Computed values

[r2SCAN+rVV10 with the gap of HSE06, with independent particles] ordered Ga0.5Al0.5Sb (No. 160): film k at 365 nm = 1.54, film refractive index at 365 nm = 4.23
[r2SCAN, with independent particles] Co2GeAs (No. 14): film k at 365 nm = 2.11, film refractive index at 365 nm = 3.37